First-principles data

rev-vdW-DF2 run on adsorbate-free Nb(110) surface, ordered monolayer of the carboxylic acid C19H38O2 (R-COOH → RCOO* + ½ H2, R = octadecyl), 2-molecule cell, 5.21 molecules/nm² (remark: this kind of calculation missed its lab check; a carboxylate has bent over, and binds through its carbon too) finished: monolayer height, measured from the uncoated surface's highest atom to the molecules' highest atom with H omitted = 22.0 Å
rev-vdW-DF2 run on clean wurtzite ZnO(10-10) slab, ordered monolayer of the carboxylic acid C7H6O2 (R-COOH → RCOO* + H*, R = phenyl, H* on a surface anion), 2-molecule cell, 2.39 molecules/nm² (remark: this kind of calculation missed its lab check) finished: monolayer height, measured from the uncoated surface's highest atom to the molecules' highest atom with H omitted = 4.6 Å
rev-vdW-DF2 run on bare hexagonal La2O3(0001), ordered monolayer of the thiol C6H6S (R-SH → RS* + H*, R = phenyl, H* on a surface anion), 4.99 molecules per nm², 2 per cell (remark: this kind of calculation missed its lab check; includes a rearrangement of the surface) finished: monolayer height, measured from the uncoated surface's highest atom to the molecules' highest atom with H omitted = 5.6 Å
rev-vdW-DF2 run on bare GaN(10-10), ordered monolayer of the sulfonic acid C10H5F17O3S (R-SO3H → RSO3* + H*, R = 1H,1H,2H,2H-perfluorodecyl, H* on a surface anion), 2.43 molecules per nm², 2 per cell (remark: this kind of calculation missed its lab check) finished: monolayer height, measured from the uncoated surface's highest atom to the molecules' highest atom with H omitted = 11.3 Å
rev-vdW-DF2 run on bare anatase TiO2(101), ordered monolayer of the phosphonic acid C11H23O3P (R-PO(OH)2 → RPO3H* + H*, R = undec-10-enyl, H* on a surface anion), 2.58 molecules per nm², 1 per cell (remark: this kind of calculation missed its lab check) finished: monolayer height, measured from the uncoated surface's highest atom to the molecules' highest atom with H omitted = 8.7 Å
rev-vdW-DF2 run on adsorbate-free Au(111) surface, ordered monolayer of the phosphonic acid C7H9O3P (R-PO(OH)2 → RPO3H* + ½ H2, R = benzyl), 1-molecule cell, 3.43 molecules/nm² (remark: this kind of calculation missed its lab check; without the herringbone reconstruction) finished: monolayer height, measured from the uncoated surface's highest atom to the molecules' highest atom with H omitted = 7.0 Å
rev-vdW-DF2 run on clean (100) facet of TiN, ordered monolayer of the amine C4H11N (R-NH2 → RNH2*, R = butyl), 2-molecule cell, 4.48 molecules/nm² (remark: this kind of calculation missed its lab check) finished: monolayer height, measured from the uncoated surface's highest atom to the molecules' highest atom with H omitted = 5.8 Å
rev-vdW-DF2 run on bare Ta(110), ordered monolayer of the carboxylic acid C3H6O2 (R-COOH → RCOO* + ½ H2, R = ethyl), 4.35 molecules per nm², 1 per cell (remark: this kind of calculation missed its lab check; a carboxylate has bent over, and binds through its carbon too) finished: monolayer height, measured from the uncoated surface's highest atom to the molecules' highest atom with H omitted = 3.7 Å
rev-vdW-DF2 run on bare MgO(100), ordered monolayer of the thiol C8H18S (R-SH → RS* + H*, R = octyl, H* on a surface anion), 3.79 molecules per nm², 1 per cell (remark: this kind of calculation missed its lab check; protons moved, so the layer isn't quite the equation's product) finished: monolayer height, measured from the uncoated surface's highest atom to the molecules' highest atom with H omitted = 9.7 Å
rev-vdW-DF2 run on adsorbate-free Cu(100) surface, ordered monolayer of the amine C6H7N (R-NH2 → RNH2*, R = phenyl), 2-molecule cell, 5.26 molecules/nm² (remark: this kind of calculation missed its lab check; not every molecule is bonded to the surface) finished: monolayer height, measured from the uncoated surface's highest atom to the molecules' highest atom with H omitted = 6.2 Å
rev-vdW-DF2 run on clean (10-10) facet of AlN, ordered monolayer of the alcohol C4H10O (R-OH → RO* + H*, R = butyl, H* on a surface anion), 2-molecule cell, 2.59 molecules/nm² (remark: this kind of calculation missed its lab check) finished: monolayer height, measured from the uncoated surface's highest atom to the molecules' highest atom with H omitted = 3.1 Å
rev-vdW-DF2 run on adsorbate-free Ir(111) surface, ordered monolayer of the thiol C11H22S (R-SH → RS* + ½ H2, R = undec-10-enyl), 1-molecule cell, 5.24 molecules/nm² (remark: this kind of calculation missed its lab check) finished: monolayer height, measured from the uncoated surface's highest atom to the molecules' highest atom with H omitted = 15.3 Å
rev-vdW-DF2 run on bare tetragonal SrTiO3(001), TiO2-ended, ordered monolayer of the phosphonic acid C10H6F17O3P (R-PO(OH)2 → RPO3H* + H*, R = 1H,1H,2H,2H-perfluorodecyl, H* on a surface anion), 1-molecule cell, 1.65 molecules/nm² (remark: this kind of calculation missed its lab check) finished: monolayer height, measured from the uncoated surface's highest atom to the molecules' highest atom with H omitted = 8.8 Å
rev-vdW-DF2 run on clean (110) facet of NiAl, ordered monolayer of the alcohol C18H38O (R-OH → RO* + ½ H2, R = octadecyl), 2-molecule cell, 3.46 molecules/nm² (remark: this kind of calculation missed its lab check) finished: monolayer height, measured from the uncoated surface's highest atom to the molecules' highest atom with H omitted = 16.0 Å
rev-vdW-DF2 run on bare monoclinic WO3(001), ordered monolayer of the thiol C11H25NS (R-SH → RS* + H*, R = 11-aminoundecyl, H* on a surface anion), 3.69 molecules per nm², 2 per cell (remark: this kind of calculation missed its lab check; protons moved, so the layer isn't quite the equation's product) finished: monolayer height, measured from the uncoated surface's highest atom to the molecules' highest atom with H omitted = 10.5 Å
rev-vdW-DF2 run on adsorbate-free Pt(111) surface, ordered monolayer of the carboxylic acid C7HF5O2 (R-COOH → RCOO* + ½ H2, R = pentafluorophenyl), 2-molecule cell, 4.28 molecules/nm² (remark: this kind of calculation missed its lab check) finished: monolayer height, measured from the uncoated surface's highest atom to the molecules' highest atom with H omitted = 8.4 Å